Computed values

## (101) Cu4Al surface (I4/m, tetragonal), slab thickness = 9.2 Å
N12 results
WF: 4.07 eV

## HCoO2 (R-3m), (10-10) surface, 8.2 Å film
GGA-PBEsol results
WF: 5.67 eV

## (100) TiPt8 surface (I4/mmm, tetragonal), slab thickness = 8.3 Å
GGA-PBEsol results
WF: 5.40 eV

## (101) HfV2Ga4 surface (I4/mmm, tetragonal), slab thickness = 16.0 Å
r²SCAN results
WF: 4.68 eV

## (11-20) SrNiAl2 surface (R-3m, rhombohedral), slab thickness = 6.3 Å
r²SCAN results
WF: 3.56 eV

## NiSbAs (Pmn21), (110) surface, 8.9 Å film
WC results
WF: 4.65 eV

## Zr2Rh2In (P4/mbm), (100) surface, 3.7 Å film
optB88-vdW results
WF: 3.27 eV

## TiTa2Ru4Al, (110) film, thickness ≈ 9 Å, Ir substituted for the outermost Al
SOGGA results
WF: 4.72 eV

## (100) CaLa4Te5 surface (I4/mmm, tetragonal), slab thickness = 9.0 Å
HSE results
WF: 2.77 eV

## (110) Co8Si surface (I4/mmm, tetragonal), slab thickness = 20.8 Å
optPBE-vdW results
WF: 4.90 eV

## Rh5Ni, (110) film, about 8 Å thick ({100} on the underlying cubic axes), with Pt for the outermost Ni
r²SCAN results
WF: 5.23 eV

## (010) Sr3Mg2Au3Sn surface (Amm2, orthorhombic), slab thickness = 20.2 Å
GGA-PBEsol results
WF: 2.82 eV

## RuNi4Al5 (P4/mmm), (110) surface, 6.2 Å film
HSE results
WF: 4.81 eV

## Mo2GaC, (10-10) film, thickness ≈ 8 Å, Sn substituted for the outermost Ga
HSE results
WF: 4.30 eV

## (110) Co2Pt surface (I4/mmm, tetragonal), slab thickness = 3.7 Å
HISS results
WF: 4.83 eV

## (10-11) LaC8 surface (P6/mmm, hexagonal), slab thickness = 6.3 Å
r²SCAN results
WF: 1.86 eV

## Ca2PdAu (P21/m), (010) surface, 4.5 Å film
HSE results
WF: 3.15 eV

## RuCu2Al6 (P-3m1), (0001) surface, 10.2 Å film
HSE results
WF: 3.98 eV

## Mg2Y2Cu (Ibam), (110) surface, 11.5 Å film
GGA-PBEsol results
WF: 3.40 eV

## (11-20) ZrNb3Al2C2 surface (P3m1, trigonal), slab thickness = 6.3 Å
HSE results
WF: 3.25 eV

## (11-20) La3Bi2Te surface (P-3m1, trigonal), slab thickness = 9.2 Å
r²SCAN results
WF: 3.16 eV

## La3Pt2NiSn3, (10-10) film, approximately 13 Å thick, indexed in the ordered unit cell, with Y on the outermost La sites
GGA-PBEsol results
WF: 3.49 eV

## Hf3TiBi4 (Pmmn, orthorhombic), sheet, 2 ML
SCAN+rVV10 results
WF: 4.58 eV

## Mg3Au2In (P4/mmm), (101) surface, 9.4 Å film
GGA-PBEsol results
WF: 3.94 eV

## Sr2PdAg (Fm-3m), (110) surface, 7.9 Å film
rev-vdW-DF2 results
WF: 2.85 eV

## (11-20) UPt surface (R-3m, rhombohedral), slab thickness = 8.5 Å
HSE results
remark: doubtful
WF: 3.55 eV

## (100) CoAu2Zn5 surface (I4/mmm, tetragonal), slab thickness = 9.8 Å
DFT-LDA results
WF: 4.52 eV

## (11-20) Co2NiCu surface (P3m1, trigonal), slab thickness = 6.2 Å
GGA-PBEsol results
WF: 4.59 eV

## LaRh2B2N (I4/mmm), (100) surface, 5.8 Å film
GGA-PBEsol results
WF: 3.98 eV

## Ge2Te3, sheet
MS-PBEl results
WF: 4.97 eV

## WReS4 (Cm, monoclinic), sheet, number of layers: 1
r2SCAN+D3(BJ) results
WF: 4.39 eV

## (11-20) VTa2NbC4 surface (R3m, rhombohedral), slab thickness = 7.7 Å
r²SCAN results
WF: 3.91 eV